Computed values

formula; case; method; remark; change from spin-orbit coupling in the optical effective mass (undoped host with as many holes in rigid bands) [%]
GaSb (F-43m) with Si on 3.12% of the Sb sites (5.5×10²⁰ cm⁻³); periodic array of neutral dopants, at the undoped r2SCAN+rVV10 lattice; r²SCAN; the same calculation in HSE06 missed its lab check; 27
ZnTe (F-43m) with a substitutional lithium concentration of 1.1×10²¹ cm⁻³ (6.25% of the zinc sublattice); periodic dopants (q = 0), undoped r2SCAN+rVV10 cell; r²SCAN; the same calculation in HSE06 missed its lab check; 21